Relaxed structures from a DFT study of these cases:
- atomic B on the Ir(100) surface; 1.7 B atoms/nm²
- subsurface interstitial B under the Ir(100) surface; 1.7 B atoms/nm²
- inward diffusion of B at the Ir(100) surface; 1.7 B atoms/nm²
- outward diffusion of B at the Ir(100) surface; 1.7 B atoms/nm²
- the transition state for diffusion of B into the Ir(100) surface; 1.7 B atoms/nm²

They can include metastable forms, forms that only their symmetry keeps from distorting, and reference structures, such as a clean host or a free molecule. Many lattices were held, and may come from another functional. Learned potentials proposed many of the starting structures, and made any amorphous part.

A slab (1 B and 48 Ir atoms), relaxed in rev-vdW-DF2 with the first 16 atoms held:
49
Lattice="7.7231 0 0 0 7.7231 0 0 0 23.2" pbc="T T F"
Ir 1.931 0 5.5
Ir 5.792 0 5.5
Ir 0 1.931 5.5
Ir 3.862 1.931 5.5
Ir 1.931 3.862 5.5
Ir 5.792 3.862 5.5
Ir 0 5.792 5.5
Ir 3.862 5.792 5.5
Ir 0 0 7.431
Ir 3.862 0 7.431
Ir 1.931 1.931 7.431
Ir 5.792 1.931 7.431
Ir 0 3.862 7.431
Ir 3.862 3.862 7.431
Ir 1.931 5.792 7.431
Ir 5.792 5.792 7.431
Ir 0 1.931 9.348
Ir 1.928 0.003 9.351
Ir 5.795 0.003 9.351
Ir 3.861 1.931 9.356
Ir 1.928 3.858 9.351
Ir 5.795 3.858 9.351
Ir 0 5.792 9.356
Ir 3.862 5.792 9.354
Ir 1.932 1.931 11.29
Ir 5.79 1.931 11.29
Ir 0 3.864 11.29
Ir 3.861 3.871 11.294
Ir 1.94 5.792 11.294
Ir 5.783 5.792 11.294
Ir 0 7.722 11.29
Ir 3.861 7.714 11.294
Ir 1.927 0.004 13.232
Ir 5.796 0.004 13.232
Ir 0 1.932 13.234
Ir 3.861 1.931 13.201
Ir 1.927 3.858 13.232
Ir 5.796 3.858 13.233
Ir 0 5.792 13.201
Ir 3.862 5.793 13.222
Ir 0 0.004 15.053
Ir 3.862 0.056 15.13
Ir 1.927 1.931 15.053
Ir 5.796 1.931 15.053
Ir 3.861 3.806 15.13
Ir 0 3.858 15.053
Ir 1.875 5.792 15.13
Ir 5.848 5.792 15.13
B 3.862 5.792 15.808

A slab (1 B and 48 Ir atoms), relaxed in rev-vdW-DF2 with the first 16 atoms held:
49
Lattice="7.7231 0 0 0 7.7231 0 0 0 23.2" pbc="T T F"
Ir 1.931 0 5.5
Ir 5.792 0 5.5
Ir 0 1.931 5.5
Ir 3.862 1.931 5.5
Ir 1.931 3.862 5.5
Ir 5.792 3.862 5.5
Ir 0 5.792 5.5
Ir 3.862 5.792 5.5
Ir 0 0 7.431
Ir 3.862 0 7.431
Ir 1.931 1.931 7.431
Ir 5.792 1.931 7.431
Ir 0 3.862 7.431
Ir 3.862 3.862 7.431
Ir 1.931 5.792 7.431
Ir 5.792 5.792 7.431
Ir 5.792 0 9.353
Ir 0.005 1.933 9.358
Ir 3.857 1.933 9.358
Ir 1.931 3.865 9.352
Ir 5.792 3.873 9.36
Ir 0.006 5.79 9.351
Ir 3.855 5.79 9.351
Ir 1.931 7.718 9.354
Ir 1.931 1.927 11.262
Ir 5.792 1.932 11.283
Ir 0.003 3.858 11.291
Ir 3.858 3.858 11.291
Ir 1.931 5.795 11.302
Ir 5.792 5.799 11.261
Ir 3.865 7.722 11.29
Ir 7.719 7.722 11.29
Ir 1.931 0.021 13.237
Ir 1.931 3.841 13.226
Ir 3.866 5.791 13.221
Ir 7.719 5.791 13.221
Ir 5.792 7.71 13.215
Ir 3.877 1.921 13.263
Ir 7.708 1.921 13.263
Ir 5.792 3.88 13.258
B 5.792 2.085 14.393
Ir 1.931 5.799 15.045
Ir 1.931 1.939 15.084
Ir 0.027 3.877 15.082
Ir 3.835 3.877 15.082
Ir 5.793 5.766 15.083
Ir 0.017 7.684 15.104
Ir 3.845 7.684 15.104
Ir 5.793 1.167 16.13

A slab (1 B and 48 Ir atoms), relaxed in rev-vdW-DF2 with the first 16 atoms held:
49
Lattice="7.7231 0 0 0 7.7231 0 0 0 23.2" pbc="T T F"
Ir 1.931 0 5.5
Ir 5.792 0 5.5
Ir 0 1.931 5.5
Ir 3.862 1.931 5.5
Ir 1.931 3.862 5.5
Ir 5.792 3.862 5.5
Ir 0 5.792 5.5
Ir 3.862 5.792 5.5
Ir 0 0 7.431
Ir 3.862 0 7.431
Ir 1.931 1.931 7.431
Ir 5.792 1.931 7.431
Ir 0 3.862 7.431
Ir 3.862 3.862 7.431
Ir 1.931 5.792 7.431
Ir 5.792 5.792 7.431
Ir 1.93 0 9.341
Ir 1.93 3.862 9.265
Ir 5.792 3.862 9.341
Ir 5.792 0 9.371
Ir 3.874 1.918 9.353
Ir 7.71 1.918 9.352
Ir 3.874 5.805 9.352
Ir 7.71 5.805 9.352
Ir 3.884 0 11.33
Ir 7.698 0.001 11.33
Ir 1.93 1.805 11.328
Ir 5.791 1.908 11.331
Ir 3.986 3.862 11.328
Ir 7.596 3.862 11.328
Ir 5.791 5.817 11.33
Ir 1.93 5.919 11.328
B 1.929 3.862 11.373
Ir 1.93 0 13.308
Ir 5.792 0 13.281
Ir 3.866 1.926 13.308
Ir 7.718 1.926 13.308
Ir 5.791 3.862 13.308
Ir 3.865 5.797 13.308
Ir 7.718 5.797 13.308
Ir 1.93 3.861 13.459
Ir 3.87 0 15.135
Ir 7.714 0 15.135
Ir 5.792 1.922 15.134
Ir 5.792 5.802 15.135
Ir 1.93 1.897 15.158
Ir 3.895 3.862 15.158
Ir 7.688 3.862 15.158
Ir 1.93 5.827 15.158

A slab (1 B and 48 Ir atoms), relaxed in rev-vdW-DF2 with the first 16 atoms held:
49
Lattice="7.7231 0 0 0 7.7231 0 0 0 23.2" pbc="T T F"
Ir 1.931 0 5.5
Ir 5.792 0 5.5
Ir 0 1.931 5.5
Ir 3.862 1.931 5.5
Ir 1.931 3.862 5.5
Ir 5.792 3.862 5.5
Ir 0 5.792 5.5
Ir 3.862 5.792 5.5
Ir 0 0 7.431
Ir 3.862 0 7.431
Ir 1.931 1.931 7.431
Ir 5.792 1.931 7.431
Ir 0 3.862 7.431
Ir 3.862 3.862 7.431
Ir 1.931 5.792 7.431
Ir 5.792 5.792 7.431
Ir 0 1.934 9.348
Ir 1.928 3.861 9.348
Ir 5.795 3.862 9.349
Ir 0 5.79 9.349
Ir 1.927 0 9.357
Ir 5.796 0 9.357
Ir 3.862 1.934 9.357
Ir 3.861 5.789 9.357
Ir 3.86 0 11.24
Ir 7.722 0 11.275
Ir 1.917 1.944 11.292
Ir 5.805 1.943 11.292
Ir 0 3.861 11.31
Ir 3.862 3.861 11.276
Ir 1.918 5.779 11.292
Ir 5.805 5.779 11.292
Ir 1.798 -0.001 13.254
Ir 5.922 -0.001 13.255
Ir 0 1.954 13.27
Ir 3.862 2.061 13.254
Ir 1.908 3.861 13.269
Ir 5.817 3.861 13.271
Ir 3.862 5.66 13.255
Ir 0 5.768 13.27
B 3.86 7.722 13.377
Ir 0 -0.001 15.131
Ir 1.929 1.932 15.129
Ir 5.796 1.933 15.13
Ir 0.002 3.861 15.101
Ir 3.862 3.86 15.131
Ir 1.929 5.79 15.129
Ir 5.796 5.788 15.13
Ir 3.864 7.722 15.358

A slab (1 B and 48 Ir atoms), relaxed in rev-vdW-DF2 with the first 16 atoms held:
49
Lattice="7.7231 0 0 0 7.7231 0 0 0 23.2" pbc="T T F"
Ir 1.931 0 5.5
Ir 5.792 0 5.5
Ir 0 1.931 5.5
Ir 3.862 1.931 5.5
Ir 1.931 3.862 5.5
Ir 5.792 3.862 5.5
Ir 0 5.792 5.5
Ir 3.862 5.792 5.5
Ir 0 0 7.431
Ir 3.862 0 7.431
Ir 1.931 1.931 7.431
Ir 5.792 1.931 7.431
Ir 0 3.862 7.431
Ir 3.862 3.862 7.431
Ir 1.931 5.792 7.431
Ir 5.792 5.792 7.431
Ir 0.01 1.929 9.35
Ir 1.934 3.861 9.345
Ir 3.856 1.923 9.357
Ir 5.789 3.856 9.352
Ir 3.867 5.802 9.363
Ir 7.72 5.787 9.356
Ir 1.928 7.718 9.351
Ir 5.796 7.72 9.366
Ir 3.902 0.008 11.329
Ir 7.703 0.001 11.305
Ir 1.917 1.939 11.267
Ir 5.808 1.924 11.285
Ir 0.007 3.855 11.281
Ir 3.859 3.859 11.264
Ir 1.927 5.791 11.282
Ir 5.813 5.811 11.291
Ir 1.889 0.051 13.127
Ir 7.633 1.905 13.243
Ir 3.929 1.992 13.233
Ir 1.897 3.82 13.211
Ir 5.808 3.898 13.156
Ir 3.851 5.735 13.205
Ir 0.016 5.797 13.191
B 4.503 7.694 13.525
Ir 5.916 0.746 14.873
Ir 5.815 5.907 15.002
Ir 1.915 1.949 15.063
Ir 7.604 3.839 15.086
Ir 3.942 3.864 15.088
Ir 0.502 7.446 15.23
Ir 3.342 7.467 15.293
Ir 1.892 5.254 15.398
Ir 5.759 2.748 16.221

A slab (1 B and 48 Ir atoms), relaxed in rev-vdW-DF2 with the first 16 atoms held:
49
Lattice="7.7231 0 0 0 7.7231 0 0 0 23.2" pbc="T T F"
Ir 1.931 0 5.5
Ir 5.792 0 5.5
Ir 0 1.931 5.5
Ir 3.862 1.931 5.5
Ir 1.931 3.862 5.5
Ir 5.792 3.862 5.5
Ir 0 5.792 5.5
Ir 3.862 5.792 5.5
Ir 0 0 7.431
Ir 3.862 0 7.431
Ir 1.931 1.931 7.431
Ir 5.792 1.931 7.431
Ir 0 3.862 7.431
Ir 3.862 3.862 7.431
Ir 1.931 5.792 7.431
Ir 5.792 5.792 7.431
Ir 3.859 1.936 9.349
Ir 1.931 3.86 9.346
Ir 3.859 5.786 9.347
Ir 1.932 0 9.357
Ir 5.794 0.002 9.362
Ir 0.003 1.925 9.357
Ir 5.793 3.862 9.352
Ir 0 5.799 9.355
Ir 3.884 0.001 11.302
Ir 7.675 0.001 11.308
Ir 1.936 1.934 11.281
Ir 5.786 1.908 11.303
Ir 3.851 3.861 11.279
Ir 7.722 3.864 11.28
Ir 1.934 5.791 11.275
Ir 5.784 5.814 11.311
Ir 1.876 0.008 13.147
Ir 5.753 3.858 13.099
Ir 3.893 1.836 13.231
Ir 7.702 1.937 13.19
Ir 1.952 3.853 13.198
Ir 7.722 5.785 13.183
Ir 3.867 5.876 13.191
Ir 5.047 0.05 14.833
Ir 7.572 0.009 14.996
Ir 1.938 1.811 15.063
Ir 3.816 3.817 15.109
Ir 1.838 5.91 15.134
Ir 6.02 2.42 15.198
Ir 6.063 5.337 15.203
Ir 0.495 3.815 15.363
B 3.977 5.917 15.394
Ir 3.076 0.075 16.275
